{"compound": "MgAl₅", "space_group": "P6̄2m", "system": "on the lattice of MgGa5", "method": "PBEsol", "remark": "doubtful", "resistivity from phonons at 300 K (in the basal plane) [μΩ cm]": 6.483, "resistivity from phonons at 300 K (along c) [μΩ cm]": 5.678}
{"compound": "Pd₅PtAg₂", "space_group": "P2/m", "method": "r2SCAN", "remark": "without LO-TO splitting", "highest zone-center phonon frequency [cm-1]": 213}